At the HSE06 (relaxed in HSE06) level, F at an interstitial site in a-InGaZnO4 (fluoride site in the -1 state, F bound to 2 In (2.12, 2.12 Å), EF at the CB edge, ref. ½F2) (remark: a learned potential made the glass; not checked against measurements; one site in one model) shows a defect formation energy, q = -1 of -3.51 eV. At the HSE level, self-trapped holes (a peroxide at charge +2) in amorphous In-Ga-Zn oxide (In:Ga:Zn = 4:1:1) (on atoms within a few Å of an O site at the top of the valence band, originally bonded to Ga at 1.83 Å, Zn at 1.94 Å, Zn at 2.10 Å, In at 2.17 Å, Fermi level at the conduction band minimum, against the perfect film) (remark: a learned potential made the glass; not checked against measurements, and a related check on crystals missed; one site in one model) shows a defect formation energy, q = +2 of 2.63 eV. At the optB88-vdW//rev-vdW-DF2 level, Rh(PF3)3 adsorbed on the Rh (111) facet (remark: the same calculation in rev-vdW-DF2 missed its lab check; a bond is so stretched that an adsorbate may be little more than its pieces; some starts fell apart, so it may be short-lived) shows a ΔE_form (ref. Rh(s), HF(g), PH3(g), H2(g)) of -8.30 eV. According to r²SCAN+rVV10//rev-vdW-DF2, CH2(ads) on NiAl(110) with Al/Ni termination (remark: the same calculation in rev-vdW-DF2 missed its lab check) has a ΔE_form (ref. CH4(g) and H2(g)) of 1.46 eV. According to r²SCAN+rVV10//rev-vdW-DF2, Al(N(CH3)2) adsorbed on Mo(111) (remark: the same calculation in rev-vdW-DF2 missed its lab check) has a ΔE_form (ref. Al(s), CH4(g), NH3(g), H2(g)) of -0.77 eV. At the r²SCAN level, amorphous gallium zinc oxide (1:2 Ga:Zn) with one O replaced by N (former O site (4 × Zn, originally 1.90, 1.92, 1.95, 2.04 Å), EF at CB edge, vs. 1/2 N2 and 1/2 O2) (remark: a learned potential made the glass; not checked against measurements, and a related check on crystals missed; a single hole may be bound too weakly; one site in one model) shows a defect formation energy, q = 0 of 4.66 eV. According to RPBE//rev-vdW-DF2, CHNH adsorbed on Si-terminated C54-TiSi2(111) (remark: the same calculation in rev-vdW-DF2 missed its lab check) has an energy of formation from CH4(g), NH3(g) and H2(g) of 1.79 eV. According to optB88-vdW//rev-vdW-DF2, SiClCH3 adsorbed on the W (110) facet (remark: the same calculation in rev-vdW-DF2 missed its lab check; some starts fell apart, so it may be short-lived) has an E_form using CH4, SiH4, HCl and H2 gases as references of -1.83 eV. According to HSE, fluorine interstitial defect in a-In-Zn-O, In/Zn = 5/1 (mean over 3 sites with 2 In around the defect's anion, Fermi level at the conduction band minimum, against ½F2) (remark: a learned potential made the glass; not checked against measurements) has a defect formation energy, q = -1 of -2.88 eV. According to rev-vdW-DF2, Al(N(CH3)2)(Me-amd) adsorbed on Al/Co-terminated CoAl(110) (Me-amd: N,N'-dimethylacetamidinate) (remark: this method missed its lab check) has a ΔE_form (ref. Al(s), CH4(g), NH3(g), H2(g)) of 2.64 eV. At the r²SCAN+rVV10//rev-vdW-DF2 level, CH2C(O)CHN(CH2)CH2O adsorbed on the Cu (111) facet (remark: the same calculation in rev-vdW-DF2 missed its lab check) shows an E_form using CH4, H2O, NH3 and H2 gases as references of 7.47 eV. According to r²SCAN+rVV10//rev-vdW-DF2, CH3CC adsorbed on the Ni (111) facet (remark: the same calculation in rev-vdW-DF2 missed its lab check) has a ΔE_form (ref. CH4(g) and H2(g)) of 3.30 eV. According to rev-vdW-DF2, cyclic C(CC)CCCCHCH adsorbed on the Ru(10-11) surface (remark: this method missed its lab check) has a ΔE_form (ref. CH4(g) and H2(g)) of 8.99 eV. At the rev-vdW-DF2 level, SiH2N(C(CH3)(NCH(CH3)2))(CH(CH3)2) adsorbed on Ni/Si-terminated NiSi(010) (axes b < a < c) (remark: this method missed its lab check) shows an E_form using CH4, NH3, SiH4 and H2 gases as references of 3.88 eV. According to r²SCAN+rVV10//rev-vdW-DF2, cyclo[CCCHCHCH] adsorbed on Si-terminated ZrSi2(021) (axes c < a < b) (remark: the same calculation in rev-vdW-DF2 missed its lab check) has a ΔE_form (ref. CH4(g) and H2(g)) of 6.07 eV. According to rev-vdW-DF2, COOH adsorbed on Si-terminated Mo5Si3(110) (remark: this method missed its lab check) has an energy of formation from H2O(g), CH4(g) and H2(g) of 1.13 eV. At the r²SCAN+rVV10//rev-vdW-DF2 level, IrCl on the (111) surface of iridium precovered with 5.8 iodine atoms per nm² (simulation cell of 1.03 nm² in the surface plane) (remark: the same calculation in rev-vdW-DF2 missed its lab check on clean surfaces) shows a formation energy referenced to solid Ir and gas-phase HCl and H2 of 0.35 eV and an adsorption energy relative to that on the clean surface (positive = destabilized) of 0.40 eV. At the r²SCAN level, oxygen interstitial defect in a-Ga-Zn-O, Ga/Zn = 1/5 (at a site where it rests at charge 0 as a peroxide ion, with O bonded to Ga at 1.93 Å, Zn at 2.03 Å, Zn at 2.18 Å, and O bonded to Zn at 2.07 Å, Ga at 2.25 Å, Fermi level at the conduction band minimum, against ½O2) (remark: a learned potential made the glass; not checked against measurements, and a related check on crystals missed; one site in one model) shows a defect formation energy, q = 0 of 0.94 eV and a defect formation energy, q = -2 of -1.12 eV. According to optB88-vdW//rev-vdW-DF2, OH on Al-terminated theta-phase CuAl2(001) with a preadsorbed oxygen density of 13.7 × 10¹⁴ atoms/cm² (simulation cell of 1.46 nm² in the surface plane) (remark: the same calculation in rev-vdW-DF2 missed its lab check on clean surfaces; the surface itself rearranges; the layer rearranges into a lower form than its reference; the layer has a lower arrangement that the search missed; may include a further rebuilding of the surface) has a ΔE_form (ref. H2O(g) and H2(g)) of -2.43 eV and an adsorption energy relative to that on the clean surface (positive = destabilized) of -0.86 eV. According to RPBE//rev-vdW-DF2, adsorbed TiF2 on the Al-terminated γ-TiAl(110) surface (remark: the same calculation in rev-vdW-DF2 missed its lab check; may include the slab's own magnetism) has a formation energy referenced to solid Ti and gas-phase HF and H2 of -3.56 eV. According to rev-vdW-DF2, Si-terminated PtSi(011) slab (axes b < a < c) carrying adsorbed NH (remark: this method missed its lab check; the surface itself rearranges) has a ΔE_form (ref. NH3(g) and H2(g)) of 0.24 eV. At the HSE level, the F_O defect in a-In-Ga-Zn-O with a cation ratio of In:Ga:Zn = 2:1:1 (parent site O, CN = 4: Zn 1.97 Å, In 2.16 Å, In 2.18 Å, In 2.26 Å, Fermi level: CBM, references: ½F2, ½O2) (remark: a learned potential made the glass; not checked against measurements; one site in one model) shows a defect formation energy, q = +1 of -1.25 eV and a defect formation energy, q = -1 of 0.28 eV. At the HISS level, N on O's site in amorphous In-Ga oxide (In:Ga = 3:1) (at an O site originally bonded to In at 2.06 Å, In at 2.07 Å, In at 2.10 Å, Fermi level at the conduction band minimum, against ½N2 and ½O2) (remark: a learned potential made the glass; not checked against measurements, and a related check on crystals missed; one site in one model) shows a defect formation energy, q = +1 of 5.62 eV and a defect formation energy, q = -1 of 4.80 eV. At the DD-PBE0 level, oxygen interstitial defect in a-In-Ga-O, In/Ga = 1/2 (site with a peroxide configuration at q = 0, O–Ga and O–In bonds of 1.95 and 2.20 Å on one O and 2.02 and 2.17 Å on the other, respectively, EF at the CBM, referenced to ½O2) (remark: a learned potential made the glass; not checked against measurements, and a related check on crystals missed; a single hole may be bound too weakly; one site in one model) shows a defect formation energy, q = -1 of -0.84 eV. At the HSE06 (relaxed in HSE06) level, interstitial O in amorphous In-Ga-Zn oxide (In:Ga:Zn = 1:1:4) (at a site where it rests at charge 0 as a peroxide ion, with O bonded to Zn at 2.03 Å, Zn at 2.10 Å, Zn at 2.11 Å, and O bonded to Zn at 1.96 Å, In at 2.26 Å, Fermi level at the conduction band minimum, against ½O2) (remark: a learned potential made the glass; not checked against measurements, and a related check on crystals missed; one site in one model) shows a defect formation energy, q = 0 of 0.68 eV, a defect formation energy, q = -1 of 0.30 eV and a defect formation energy, q = -2 of -0.87 eV. According to optB88-vdW//rev-vdW-DF2, cyclo[C(CH2CH3)(SiI2)CHCHCHCH] adsorbed on Si-terminated IrSi(011) (axes b < a < c) (remark: the same calculation in rev-vdW-DF2 missed its lab check) has an E_form using CH4, SiH4, HI and H2 gases as references of 2.36 eV. According to r²SCAN, an N vacancy near the interface of Si3N4 on polar Al0.25Ga0.75N surfaces (5.8 Å into the Al0.25Ga0.75N from interface 2, the N face, (000-1), of Al0.25Ga0.75N against Si3N4, at a site bonded to 2 Al + 2 Ga, Fermi level at the VBM of Al0.25Ga0.75N, against N2 molecules) (remark: one site in one model; not checked against measurements) has a formation energy (q = +3) of 1.05 eV, a formation energy (q = +2) of 1.34 eV, a formation energy (q = +1) of 1.73 eV and a formation energy (q = 0) of 4.75 eV. According to rev-vdW-DF2, CH3CH2CH2/β-Mo2N(001) (mixed Mo/N termination) (remark: this method missed its lab check) has a ΔE_form (ref. CH4(g) and H2(g)) of 1.29 eV. At the RPBE//rev-vdW-DF2 level, CH2CHCH2(ads) on CoSi(100) with Co/Si termination (remark: the same calculation in rev-vdW-DF2 missed its lab check) shows a ΔE_form (ref. CH4(g) and H2(g)) of 2.90 eV. According to r²SCAN, oxygen vacancy (V_O) close to the interface between amorphous Al2O3 and amorphous SiO2 (interface 1, depth 0.6 Å into a-Al2O3, CN(Al) = 1, CN(Si) = 1, Fermi energy at the a-Al2O3 VBM, molecular O2 as reference) (remark: one site in one model; not checked against measurements) has a formation energy (q = +1) of 4.28 eV and a formation energy (q = 0) of 5.55 eV. According to RPBE//rev-vdW-DF2, SiCl2CH3* on Si-terminated Mo3Si(110) (remark: the same calculation in rev-vdW-DF2 missed its lab check) has an E_form using CH4, SiH4, HCl and H2 gases as references of -1.48 eV. At the HISS level, self-trapped holes (a peroxide at charge +2) in amorphous In-Ga-Zn oxide (In:Ga:Zn = 2:3:1) (on atoms within a few Å of an O site at the top of the valence band, originally bonded to Ga at 1.90 Å, Zn at 1.96 Å, In at 2.09 Å, Fermi level at the conduction band minimum, against the perfect film) (remark: a learned potential made the glass; not checked against measurements, and a related check on crystals missed; a single hole may be bound too weakly; one site in one model) shows a defect formation energy, q = +1 of 2.54 eV.